Simulation summary

corundum (aluminium oxide), complex of a chlorine dopant on an oxygen site and an yttrium dopant on an aluminum site, in its lowest form at each charge / HSE06 (remark: not checked against measurements) / relaxation volume of the defect with charge +1, electron chemical potential at the VBM 23.0 Å^3 / charge-state +1 relaxation volume, Fermi level pinned to the conduction band edge 31.2 Å^3 / dE_f/dε_∥ ((001) biaxial strain, tension positive, charge state +1, E$_{F}$ = E$_{VBM}$) -630 meV/% / rate of change of the formation energy with uniaxial-stress tensile strain along [100], q = +1, Fermi energy at the valence band edge, lowest value over orientations -244 meV/% / maximum strain derivative of the defect formation energy over orientations, uniaxial tension along [100], charge state +1, Fermi level at the VBM -197 meV/%
zinc-blende ZnS (F$\bar{4}$3m), complex of a silicon dopant on a zinc site and a zinc vacancy defect, in the lowest form on its migration path / r2SCAN (remark: not checked against measurements) / V$_{rel}$ (q = 0) -8.7 Å^3
wurtzite AlN (P63mc), Sc on Al's site next to Ti on Al's site, in its lowest form at each charge / HSE06 (remark: not checked against measurements) / V$_{rel}$ (q = 0) 11.4 Å^3 / strain derivative of the formation energy in charge state 0 under tensile biaxial strain in the (001) plane -335 meV/% / strain derivative of the defect formation energy for uniaxial stress along [100] (tensile strain positive), charge state 0, minimum over defect orientations -132 meV/% / strain derivative of the defect formation energy for uniaxial stress along [100] (tensile strain positive), charge state 0, maximum over defect orientations -112 meV/%
gallium(III) arsenide (GaAs), complex of an arsenic-on-gallium antisite defect and a copper dopant on a gallium site, in its lowest form at each charge / DD-r2SCAN / relaxation volume of the defect with charge -1, electron chemical potential at the VBM 2.0 Å^3 / charge-state -1 relaxation volume, Fermi level pinned to the conduction band edge -16.2 Å^3 / dE_f/dε_∥ ((001) biaxial strain, tension positive, charge state -1, E$_{F}$ = E$_{VBM}$) -11 meV/% / rate of change of the formation energy with uniaxial-stress tensile strain along [110], q = -1, Fermi energy at the valence band edge, lowest value over orientations -15 meV/% / maximum strain derivative of the defect formation energy over orientations, uniaxial tension along [110], charge state -1, Fermi level at the VBM 3 meV/%
monoclinic ZrO2 (P21/c), Mg on Zr's site next to Mg on Zr's site, in its lowest form at each charge / r2SCAN (remark: the pair may not be bound; not checked against measurements) / relaxation volume of the defect with charge -4, electron chemical potential at the VBM 6.2 Å^3 / charge-state -4 relaxation volume, Fermi level pinned to the conduction band edge 5.8 Å^3 / dE_f/dε_∥ ((001) biaxial strain, tension positive, charge state -4, E$_{F}$ = E$_{VBM}$) -121 meV/% / dE_f/dε (uniaxial stress ∥ [100], tensile ε > 0, q = -4, E$_{F}$ = E$_{VBM}$) -172 meV/%
indium(III) phosphide (InP), complex of a cadmium dopant on an indium site and a phosphorus-on-indium antisite defect, in its lowest form at each charge / HSE06 / relaxation volume of the defect with charge -1, electron chemical potential at the VBM -12.3 Å^3 / charge-state -1 relaxation volume, Fermi level pinned to the conduction band edge -26.5 Å^3 / (dE_f/dε_∥)_min over orientations, (001) biaxial strain, tension positive, q = -1, E$_{F}$ = E$_{VBM}$ 45 meV/% / largest (most positive) strain derivative of the formation energy among defect orientations, (001) biaxial tension, charge state -1, Fermi level at the valence band maximum 52 meV/% / rate of change of the formation energy with uniaxial-stress tensile strain along [110], q = -1, Fermi energy at the valence band edge, lowest value over orientations -10 meV/% / maximum strain derivative of the defect formation energy over orientations, uniaxial tension along [110], charge state -1, Fermi level at the VBM 59 meV/%
monoclinic hafnium dioxide (P2$_{1}$/c), complex of a barium dopant on a hafnium site and a strontium dopant on a hafnium site, in its lowest form at each charge / DD-r2SCAN (remark: the pair may not be bound; not checked against measurements) / relaxation volume of the defect with charge -4, electron chemical potential at the VBM 21.8 Å^3 / charge-state -4 relaxation volume, Fermi level pinned to the conduction band edge 16.8 Å^3 / dE_f/dε_∥ ((001) biaxial strain, tension positive, charge state -4, E$_{F}$ = E$_{VBM}$) -733 meV/% / dE_f/dε (uniaxial stress ∥ [100], tensile ε > 0, q = -4, E$_{F}$ = E$_{VBM}$) -237 meV/%
4H-SiC (P63mc), B on C's site next to Mg on Si's site, in its lowest form at each charge / HSE06 (remark: not checked against measurements) / relaxation volume of the defect with charge -2, electron chemical potential at the VBM 12.5 Å^3 / charge-state -2 relaxation volume, Fermi level pinned to the conduction band edge 11.7 Å^3 / dE_f/dε_∥ ((001) biaxial strain, tension positive, charge state -2, E$_{F}$ = E$_{VBM}$) -361 meV/% / dE_f/dε (uniaxial stress ∥ [100], tensile ε > 0, q = -2, E$_{F}$ = E$_{VBM}$) -143 meV/%